ordered SbP0.5As1.5Ga (Cm, monoclinic) by SevenNet-0 (machine-learned potential) -> bulk elastic modulus 47 GPa
magnesium gallium oxide (R3m, rhombohedral) by PBE -> bulk elastic modulus 162 GPa; vs measured: MgGa2O4 (spinel, Fd-3m): bulk modulus = 192 GPa (single crystal, 298 K, derived from measured elastic stiffnesses)
Ba3GeO4 (Pm-3m, cubic) by MACE-MPA-0 (machine-learned potential) -> bulk elastic modulus 74 GPa
CdFNSr (R3m, rhombohedral) by SevenNet-0 (machine-learned potential) (remark: doubtful: it relaxed to a cell whose proportions differ from the given one's by over 8%) -> bulk elastic modulus 33 GPa
Sc2AlN3 (P-3m1) by PBE -> bulk elastic modulus 211 GPa
Cu3Mn3Sn2 (P4mm, tetragonal) by PET-OMat-S (machine-learned potential) -> bulk elastic modulus 100 GPa
CoFe4Ni (Pm, monoclinic) by MEAM (force field) -> bulk elastic modulus 187 GPa
Fe4P (Pm-3m, cubic) by MACE-MPA-0 (machine-learned potential) -> bulk elastic modulus 148 GPa